DFT results

LAK on r²SCAN geometries predicts that an In atom (neighbours O at 2.04, 2.18, 2.18 and 2.22 Å; nearest metal Zn at 2.83 Å; 2.55 Å from the defect) at an O vacancy holding one H (charge 0; as H on metal; the missing O was bonded to 1 In and 3 Zn; nearest metals Zn at 1.7 Å, Zn at 1.9 Å, Zn at 2.6 Å, In at 2.7 Å and Ga at 3.2 Å) in amorphous InGaZnO4 (remark: a learned potential made the glass; this form is never the stable one in HSE06) has a net s spin on the atom (in its PAW sphere) of 0.043 electrons, a net p spin on the atom (in its PAW sphere) of 0.054 electrons and a net d spin on the atom (in its PAW sphere) of 0.017 electrons.